First-principles data

Crystal  Space group  Theory  Result
K3IrO3  P63/mmc  r2SCAN meta-GGA  ΔHf -1.24 eV per atom
triclinic GaTeSe2  P1  r2SCAN+rVV10  G 9.7 GPa; Young modulus 24.7 GPa; Poisson ratio 0.27; theoretical density 4.95 g/cm³; K 17.7 GPa; universal anisotropic index 1.9
SrLaCu10  Pmmm  r2SCAN meta-GGA  interband part of Im ε(ω) at a photon energy of 0.5 eV 113; interband part of Im ε(ω) at a photon energy of 0.75 eV 59; interband part of Im ε(ω) at a photon energy of 1 eV 33; interband part of Im ε(ω) at a photon energy of 1.25 eV 20; interband part of Im ε(ω) at a photon energy of 1.5 eV 14; interband part of Im ε(ω) at a photon energy of 2 eV 8.8
NbVCrRu  P4mm  r2SCAN meta-GGA  density of states at the Fermi level 0.55 per eV per atom